r2SCAN+SOC gives FePd8Pt2 (#12) an orbital moment μL of Fe for spins parallel to [−0.55 0 1] of 0.064 μ_B, an orbital moment μL of Pt for spins parallel to [−0.55 0 1] of 0.116 μ_B, a m_orb(Fe) for M ∥ b of 0.062 μ_B and a m_orb(Pt) for M ∥ b of 0.121 μ_B. r2SCAN+SOC predicts that FeCoGaAl (Pmmm) has a Ga orbital moment for magnetization along the c axis of -0.003 μ_B. r2SCAN+SOC predicts that La2YMgFe (#123) has a La orbital moment for magnetization along the c axis of -0.006 μ_B, a Fe orbital moment for magnetization along the c axis of 0.001 μ_B, a La orbital moment for magnetization along the a axis of -0.003 μ_B and a Fe orbital moment for magnetization along the a axis of 0.008 μ_B. r2SCAN+SOC gives VCrIrPt (#47) a Pt orbital moment for magnetization along the c axis of 0.018 μ_B. r2SCAN+SOC predicts that FeCo3Al4 (P4/mmm) has a Fe orbital moment for magnetization along the c axis of 0.042 μ_B and a Fe orbital moment for magnetization along the a axis of 0.046 μ_B. r2SCAN+SOC gives MgMnPt2 (#139) a Mn orbital moment for magnetization along the c axis of 0.029 μ_B and a Mn orbital moment for magnetization along the a axis of 0.023 μ_B. r2SCAN+SOC predicts that FePd5Pt2 (#55) has a Fe orbital moment for magnetization along the c axis of 0.071 μ_B, a Pt orbital moment for magnetization along the c axis of 0.125 μ_B, a m_orb(Fe) for M ∥ b of 0.089 μ_B and a m_orb(Pt) for M ∥ b of 0.121 μ_B. r2SCAN+SOC predicts that TiFeIrGe (#216) has a Fe orbital moment for magnetization along the c axis of 0.024 μ_B, an Ir orbital moment for magnetization along the c axis of 0.020 μ_B and a Fe orbital moment for magnetization along the a axis of 0.020 μ_B. r2SCAN+SOC predicts that NiPdPtAu (#99) has a Ni orbital moment for magnetization along the c axis of 0.059 μ_B, a Pd orbital moment for magnetization along the c axis of 0.024 μ_B, a Pt orbital moment for magnetization along the c axis of 0.087 μ_B, a Ni orbital moment for magnetization along the a axis of 0.028 μ_B, a Pd orbital moment for magnetization along the a axis of 0.027 μ_B and a Pt orbital moment for magnetization along the a axis of 0.105 μ_B. r2SCAN+SOC predicts that Ba2MnPt3Sn4 (#115) has a Mn orbital moment for magnetization along the c axis of 0.002 μ_B and a Mn orbital magnetic moment (spin quantization axis along [110]) of 0.003 μ_B. r2SCAN+SOC gives Sc2MnInC (#123) a Mn orbital moment for magnetization along the c axis of 0.018 μ_B, an In orbital moment for magnetization along the c axis of 0.003 μ_B, a Mn orbital moment for magnetization along the a axis of 0.005 μ_B and an In orbital moment for magnetization along the a axis of 0.003 μ_B. r2SCAN+SOC predicts that Y2CoSi (Amm2) has a Si orbital moment for magnetization along the c axis of 0.001 μ_B and a Si orbital moment for magnetization along the a axis of 0.003 μ_B. r2SCAN+SOC predicts that MgMnB4 (Cmmm) has a Mn orbital moment for magnetization along the c axis of 0.022 μ_B. r2SCAN+SOC predicts that K3FeAs2O6 (#164) has a Fe orbital moment for magnetization along the a axis of 0.020 μ_B and an orbital moment μL of Fe for spins parallel to [0.50 1 −0.69] of 0.020 μ_B. r2SCAN+SOC gives Fe2Zn3 (#139) a Fe orbital moment for magnetization along the c axis of 0.051 μ_B and a Fe orbital moment for magnetization along the a axis of 0.060 μ_B. r2SCAN+SOC predicts that MnHf3N4 (#139) has a Mn orbital magnetic moment (spin quantization axis along [110]) of 0.007 μ_B and a Mn orbital magnetic moment (spin quantization axis along [1 −1 0]) of 0.007 μ_B.